{"formula": "fluorinated monoclinic HfO2(-111), with 18.3 F per nm²", "case": "O atom (bonded to C and Si; one of 2 alike) of intact adsorbed Si(OEt)4, coverage 0.76 per nm²", "xc": "r2SCAN on r2SCAN+rVV10 geometries", "remark": "the surface is metastable, as it has a lower form; a bond of the surface opens", "Q_Bader of O (ground state) [e]": -1.40, "Bader charge on O in the core-hole state, including the charge of the hole [e]": -0.78, "screening electrons gained by the adsorbate with the core hole (Bader count, which overstates charge transfer)": 0.08, "highest minus lowest initial-state O 1s core-level shift (CLS) among like atoms [eV]": 0.23}